the aqueous ligand exchange reaction [Hf(O2)(OH)4(H2O)]²⁻ + H2O2 → [Hf(HO2)(O2)(OH)3(H2O)]²⁻ + H2O (ligand, in any protonation state: peroxide) was studied in PBE0-D3(BJ)/SMD//B3LYP-D4 with no outer waters (remark: not checked against measurements, and ωB97M-V/SMD's mean absolute error on binding constants is 8.1 log units), where its log10 of the equilibrium constant at 25 °C equals 2.7.
Within r2SCAN-D4/SMD//B3LYP-D4 with 12 explicit outer waters, the conversion of [Si(OH)4] to [Si(C2HO4)(OH)3(H2O)] by uptake of one C2H2O4 molecule in water (ligand, in any protonation state: oxalate) (remark: not checked against measurements, and ωB97M-V/SMD's mean absolute error on binding constants is 1.8 log units) is found to have a log10 of the equilibrium constant at 25 °C of -7.2.
the reaction of [CrOF4(H2O)] with HF in water to give [CrF5(OH)] and H2O was studied in LC-ωPBE-D3(BJ)/SMD//B3LYP-D4 with no outer waters (remark: not checked against measurements, and ωB97M-V/SMD's mean absolute error on binding constants is 8.1 log units), where its log10 of the equilibrium constant at 25 °C equals -40.3.
the aqueous equilibrium [VO2(H2O)4]⁺ + H4SiO4 ⇌ [VO(H3SiO4)(OH)(H2O)3]⁺ + H2O (ligand, in any protonation state: silicate) was studied in ωB97M-V/C-PCM//B3LYP-D4 with no outer waters (remark: not checked against measurements, and ωB97M-V/SMD's mean absolute error on binding constants is 8.1 log units), where its log10 of the equilibrium constant at 25 °C equals 1.8.
the conversion of [MoOCl(OH)3(H2O)]⁻ to [MoOCl2(OH)2(H2O)]⁻ in water that consumes one Cl⁻ and one H⁺ and releases one H2O was studied in ωB97M-V/SMD//B3LYP-D4 with no outer waters and a literature proton hydration energy (remark: not checked against measurements, and ωB97M-V/SMD's mean absolute error on binding constants is 8.1 log units), where its log10 of the equilibrium constant at 25 °C equals 7.6 and its standard Gibbs energy of reaction at 25 °C equals -43.3 kJ/mol.
Within ωB97M-V/SMD//B3LYP-D4 with 12 explicit outer waters, the aqueous equilibrium [NbO(O2)2(H2O)2]⁻ + H2O2 ⇌ [Nb(O2)3(H2O)]⁻ + 2 H2O (ligand, in any protonation state: peroxide) (remark: not checked against measurements, and ωB97M-V/SMD's mean absolute error on binding constants is 1.8 log units) is found to have a log10 of the equilibrium constant at 25 °C of 1.4 and a standard Gibbs energy of reaction at 25 °C of -7.9 kJ/mol.
the aqueous equilibrium [NbOF3(H2O)2] + HF ⇌ [NbF4(OH)(H2O)] + H2O was studied in ωB97M-V/SMD//B3LYP-D4 with 12 explicit outer waters plus a DLPNO-CCSD(T) correction found without them (remark: not checked against measurements, and ωB97M-V/SMD's mean absolute error on binding constants is 1.8 log units; a species often fell apart among outer waters), where its log10 of the equilibrium constant at 25 °C equals -6.0.
the conversion of [MoO(OH)3(H2O)] to [MoO(NH3)(OH)3(H2O)] by uptake of one NH3 molecule in water was studied in LC-ωPBE-D3(BJ)/SMD//B3LYP-D4 with no outer waters (remark: not checked against measurements, and ωB97M-V/SMD's mean absolute error on binding constants is 8.1 log units), where its log10 of the equilibrium constant at 25 °C equals 4.2.
Within DLPNO-CCSD(T)/CBS//B3LYP-D4 plus ωB97M-V/SMD solvation with no outer waters and a literature proton hydration energy, the complexation equilibrium [NbOCl(OH)2(H2O)2] + H⁺ + Cl⁻ ⇌ [NbOCl2(OH)(H2O)2] + H2O in aqueous medium (remark: not checked against measurements, and ωB97M-V/SMD's mean absolute error on binding constants is 8.1 log units) is found to have a log10 of the equilibrium constant at 25 °C of 7.5.
Within r2SCAN-D4/SMD//B3LYP-D4 with 12 explicit outer waters, the formation of [Ti(C6H5O)(OH)3(H2O)] from [Ti(OH)4(H2O)2] and C6H6O in aqueous solution with release of 2 H2O (ligand, in any protonation state: phenolate) (remark: not checked against measurements, and ωB97M-V/SMD's mean absolute error on binding constants is 1.8 log units) is found to have a log10 of the equilibrium constant at 25 °C of 3.3.
Within r2SCAN-D4/SMD//B3LYP-D4 with no outer waters and a literature proton hydration energy, the conversion of [CrO3(OH)]⁻ to [CrO3Cl]⁻ in water that consumes one Cl⁻ and one H⁺ and releases one H2O (remark: not checked against measurements, and ωB97M-V/SMD's mean absolute error on binding constants is 8.1 log units) is found to have a log10 of the equilibrium constant at 25 °C of 7.9.
Within DLPNO-CCSD(T)/CBS//B3LYP-D4 plus ωB97M-V/SMD solvation with no outer waters and a literature proton hydration energy, the aqueous equilibrium [NbO(OH)3(H2O)2] + Cl⁻ + H⁺ ⇌ [NbOCl(OH)2(H2O)2] + H2O (remark: not checked against measurements, and ωB97M-V/SMD's mean absolute error on binding constants is 8.1 log units) is found to have a log10 of the equilibrium constant at 25 °C of 10.4.
Within ωB97M-V/SMD//B3LYP-D4 with no outer waters, the aqueous equilibrium [TeOF4(OH)]⁻ + HF ⇌ [TeOF5]⁻ + H2O (remark: not checked against measurements, and ωB97M-V/SMD's mean absolute error on binding constants is 8.1 log units) is found to have a log10 of the equilibrium constant at 25 °C of 1.1 and a standard Gibbs energy of reaction at 25 °C of -6.4 kJ/mol.
Within LC-ωPBE-D3(BJ)/SMD//B3LYP-D4 with no outer waters, the aqueous equilibrium [AsO2(HO2)2]⁻ + H2O2 + H2O ⇌ [As(HO2)3(OH)3]⁻ (ligand, in any protonation state: peroxide) (remark: not checked against measurements, and ωB97M-V/SMD's mean absolute error on binding constants is 8.1 log units) is found to have a log10 of the equilibrium constant at 25 °C of -4.5.
the aqueous equilibrium [AsO2(OH)2]⁻ + C2H5NO2 + H2O ⇌ [As(C2H4NO2)(OH)5]⁻ (ligand, in any protonation state: glycinate) was studied in r2SCAN-D4/SMD//B3LYP-D4 with 12 explicit outer waters (remark: not checked against measurements, and ωB97M-V/SMD's mean absolute error on binding constants is 1.8 log units), where its log10 of the equilibrium constant at 25 °C equals -10.7.
Within PBE0-D3(BJ)/SMD//B3LYP-D4 with 12 explicit outer waters, the reaction of [WO2F2(OH)(H2O)]⁻ with HF in water to give [WO2F3(H2O)]⁻ and H2O (remark: not checked against measurements, and ωB97M-V/SMD's mean absolute error on binding constants is 1.8 log units) is found to have a log10 of the equilibrium constant at 25 °C of 1.4.
Within PBE0-D3(BJ)/SMD//B3LYP-D4 with 12 explicit outer waters, the reaction of [Ge(HO2)(OH)4]⁻ with H2O2 in water to give [Ge(HO2)2(OH)3]⁻ and H2O (ligand, in any protonation state: peroxide) (remark: not checked against measurements, and ωB97M-V/SMD's mean absolute error on binding constants is 1.8 log units) is found to have a log10 of the equilibrium constant at 25 °C of 0.8.
Within r2SCAN-D4/SMD//B3LYP-D4 with 12 explicit outer waters, the reaction of [TaO(OH)3(H2O)2] with C6H6O in water to give [Ta(C6H5O)(OH)4(H2O)] and H2O (ligand, in any protonation state: phenolate) (remark: not checked against measurements, and ωB97M-V/SMD's mean absolute error on binding constants is 1.8 log units) is found to have a log10 of the equilibrium constant at 25 °C of 2.7.
the aqueous equilibrium [As(OH)3] + C2H5NO2 ⇌ [As(C2H4NO2)(OH)2] + H2O (ligand, in any protonation state: glycinate) was studied in PBE0-D3(BJ)/SMD//B3LYP-D4 with 12 explicit outer waters (remark: not checked against measurements, and ωB97M-V/SMD's mean absolute error on binding constants is 1.8 log units; a structure keeps a stray imaginary mode), where its log10 of the equilibrium constant at 25 °C equals -5.9.
the aqueous equilibrium [TiO2Cl(OH)]²⁻ + Cl⁻ + H2O + H⁺ ⇌ [TiOCl2(OH)2(H2O)]²⁻ was studied in ωB97M-V/SMD//B3LYP-D4 with 12 explicit outer waters (remark: not checked against measurements, and ωB97M-V/SMD's mean absolute error on binding constants is 1.8 log units; a species often fell apart among outer waters), where its log10 of the equilibrium constant at 25 °C equals 8.1 and its standard Gibbs energy of reaction at 25 °C equals -46.2 kJ/mol.
Within ωB97M-V/SMD//B3LYP-D4 with 12 explicit outer waters, the aqueous equilibrium [TaO(OH)4(H2O)]⁻ + C3H4O4 ⇌ [TaO(C3H2O4)(OH)2(H2O)]⁻ + 2 H2O (ligand, in any protonation state: malonate) (remark: not checked against measurements, and ωB97M-V/SMD's mean absolute error on binding constants is 1.8 log units) is found to have a log10 of the equilibrium constant at 25 °C of 10.0 and a standard Gibbs energy of reaction at 25 °C of -57.2 kJ/mol.
Within ωB97M-V/C-PCM//B3LYP-D4 with no outer waters, the aqueous equilibrium [RuF(OH)(H2O)4]²⁺ + HF ⇌ [RuF2(H2O)4]²⁺ + H2O (remark: not checked against measurements, and ωB97M-V/SMD's mean absolute error on binding constants is 8.1 log units) is found to have a log10 of the equilibrium constant at 25 °C of -0.9.
the reaction of [GeF4(OH)(H2O)]⁻ with HF in water to give [GeF5(H2O)]⁻ and H2O was studied in r2SCAN-D4/SMD//B3LYP-D4 with no outer waters (remark: not checked against measurements, and ωB97M-V/SMD's mean absolute error on binding constants is 8.1 log units), where its log10 of the equilibrium constant at 25 °C equals 7.3.
Within PBE0-D3(BJ)/SMD//B3LYP-D4 with 12 explicit outer waters, complex formation in water (C2H2O4 + [Sn(OH)6]²⁻ → [Sn(C2O4)(OH)4]²⁻ + 2 H2O) (ligand, in any protonation state: oxalate) (remark: not checked against measurements, and ωB97M-V/SMD's mean absolute error on binding constants is 1.8 log units) is found to have a log10 of the equilibrium constant at 25 °C of 16.5.